Simulation summary

r²SCAN+rVV10 gives BaIn2Ge2 in P-3m1 a calculated E_gap of 0.0 eV.
DFT-r2SCAN predicts that the (061) surface of YCuSi2 in Cmcm has a specific surface energy of 1.1 J/m².
r²SCAN+rVV10 predicts that spinel tritin tetranitride in Fd-3m has a modulus of rigidity of 108 GPa and a Young modulus of 272 GPa. As measured, it has a shear modulus of 64 GPa (γ, spinel, nanoindentation).
r²SCANh, of the electrons alone, at long wavelengths predicts that garnet-type Na3Ga3Te2O12 has a birefringence of 0.000 and a real part of the refractive index of 1.792.
DFT-r2SCAN predicts that CrB-type niobium monoboride has a bulk modulus B of 273 GPa.
DFT-r2SCAN gives BaLu2O4 in Pnma a bulk modulus B of 135 GPa.
DFT-r2SCAN gives Ca3AlN3 in P2_1/c a crystallographic density D_x of 3.09 g/cm³, a formation energy ΔE_cp relative to the most competing phases of -8 meV atom⁻¹ and a cohesive energy per atom of 4.67 eV per atom. In the lab, it shows a density of 2.993 g/cm³ (monoclinic, single crystal, calculated from X-ray cell).
PBE0 gives B2 cadmium monoxide a calculated direct gap E_g^dir of 1.46 eV, a crystallographic density D_x of 8.88 g/cm³ and a formation energy ΔE_cp relative to the most competing phases of 459 meV atom⁻¹. When CdO (Fm-3m) is measured, the smallest direct gap is 2.2 eV. When CdO (rock salt, Fm-3m) is measured, the density is 8.2386 g/cm³ (300 K, X-ray density).
DFT-r2SCAN predicts that wurtzite cadmium(II) selenide has a high-frequency dielectric constant ε_∞ (r2SCAN) of 6.40. Measurements on it find an electronic permittivity of 6.1 (wurtzite, directional average).
r²SCAN+DMFT at 600 K with a fixed double counting gives MgNi2-type ZrFe2 a change in resistivity ρ on lowering the assumed scattering rate from Γ to Γ/10 of 11 % and an electronic contribution to the thermal conductivity of the paramagnetic phase at 600 K (DMFT) of 12.5 W/m-K.
DFT-r2SCAN gives SrRhBi in P2_1/c a calculated E_gap of 0.0 eV.
DFT-r2SCAN predicts that the (131) surface of Er6BeS5 in C2/m has a vacuum work function of 2.8 eV.
DFT-r2SCAN predicts that the (10-11) face of barium manganese arsenide in P-3m1 has an ionization energy of 3.2 eV.
DFT-r2SCAN predicts that perovskite LuGaO3 has an average volume per atom of 11 Å^3/atom.
r²SCAN+rVV10 gives BaZnPF in P4/nmm a crystallographic density D_x of 5.24 g/cm³, a formation energy ΔE_cp relative to the most competing phases of -17 meV atom⁻¹ and a cohesive energy per atom of 4.22 eV per atom.
DFT-r2SCAN gives the (110) face of CuZn2AlS4 in I-4 (remark: may be polar) a specific surface energy of 0.7 J/m².